Calculated properties

Compound  Space group  Case  Method  Valence band maximum below the vacuum level [eV]
monoclinic IrAsTe  P2$_1$/c  (001) face, 9.3 Å slab  PBEsol  4.70
orthorhombic Ca$_2$CdBi$_2$  Cmc2$_1$  (100) face, 9.5 Å slab  PBEsol  3.90
rhombohedral GaGeSe  R-3m  sheet, 2-layer stack  HSE06+D3  5.36
rhombohedral InBiSe$_2$  R-3m  (10-10) face, 8.5 Å slab  r2SCAN  4.38